Computed values

Crystal	Symmetry	Method	K0 [GPa]
Sn5Si3	Pm, No. 6	MACE-MPA-0 (machine-learned potential)	57
In2Ga2AlN5	Imm2, No. 44	PBEsol	164